[harmonic transition-state theory on rev-vdW-DF2] the reaction Mo(CO)* → Mo* + CO* on Si-terminated hexagonal MoSi2(10-11) (remark: this method missed its lab check on barriers; an earlier saddle may be higher): log10 of the forward rate coefficient in s⁻¹ at 200 °C = -1.2, log10 of the forward rate coefficient in s⁻¹ at 300 °C = 1.2, log10 of the forward rate coefficient in s⁻¹ at 400 °C = 2.9, log10 of the reverse rate constant in s⁻¹ at 300 °C, per site at unit coverages = 3.4
[HSE06 on r2SCAN+rVV10 geometries] a free-standing (101) film of 4 cation layers cut from polar orthorhombic (Pca21) HfO2, polar axis c, bare (remark: not checked against measurements): energy of the parent bulk crystal relative to the bulk monoclinic (P21/c) phase = 72.4 meV per cation, ΔE_vac (P+ surface minus P− surface) = -1.20 eV
[LAK on r2SCAN geometries] a-InGaZnO₄, Ga atom (bonded to 4 O; 3.65 Å from the defect) at interstitial H (charge -1; as H on metal; nearest metals Zn at 1.7 Å, Zn at 1.8 Å, Ga at 3.0 Å, Ga at 3.0 Å and Zn at 3.2 Å) (remark: such values missed their lab check; a learned potential made the glass; usually not the lowest form at this charge): C_Q (e²qQ/h) of ⁷¹Ga = -21.3 MHz
[transition-state theory on RPBE//r2SCAN+rVV10] α-cristobalite SiO2(101) with 4.9 single silanols per nm², reaction O-InMe2* + NH3 → O-InMe(NH2)* + CH4 (co-reactant's ligand exchange; following O-H* + InMe3 → O-InMe2* + CH4; the grafted In is bonded to one O and one OH of the surface), 1.63 nm² cell (remark: r2SCAN+rVV10 missed its lab check on barriers): log10 of the surface reaction rate constant in s⁻¹, starting from the adsorbed state, at 300 °C = 1.3, log10 of the surface reaction rate constant in s⁻¹, starting from the adsorbed state, at 400 °C = 2.9
[r2SCAN+rVV10] H:Si(001)-2×1, gain peak (mostly the symmetric B-H stretch of BH2 bonded to Ge and Si) in the infrared difference spectrum (after less before, reacting groups only, field normal to the surface, 20 cm-1 line width) of the step BH3(g) + H* → BH2* + H2(g) (at a surface Ge atom next to Si), A_cell = 2.4 nm² (remark: not checked against measurements; this method's intensities are noisy on Si and Ge, and weak ones by twofold or more; the product may have lower forms): IR intensity gain per cell, expressed as a single line of equal peak height = 4.3 km/mol
[RPBE//rev-vdW-DF2] CHC(O)CHCCHC adsorbed on Ru(0001) (remark: the same calculation in rev-vdW-DF2 missed its lab check): ΔE_form with CH₄, H₂O and H₂ gases as the energy reference = 8.58 eV
[rev-vdW-DF2//r2SCAN+rVV10] bare Mo(110), reaction C4H7O* + H2O → butanal + OH* at a full inhibitor layer of butanal (bound by butanal → C4H7O* + ½ H2; 5.9 per nm²), 1.54 nm² cell (remark: r2SCAN+rVV10 missed its lab check on layers' densities and losses; a higher saddle may lie on the way; the reference surface relaxed to a lower form): reaction barrier from the adsorbed state = 0.60 eV, energy of the transition state with respect to the separated reactants = 0.52 eV